Zr3Mn3Ir3SiGe2 [Imm2] by GGA-PBEsol → direction-averaged hole mass mh (harmonic mean) 0.282 m_e, shear modulus (VRH average) 80.13 GPa, Hill Young's modulus EH 214.6 GPa, frequency of the highest optical mode at Γ in the computed cell 304.2 cm-1, enthalpy of mixing ΔH_mix from the F-43m end members ZrMnIrGe and ZrMnIrSi -1.111 meV/atom, Poisson's ratio (Hill) 0.339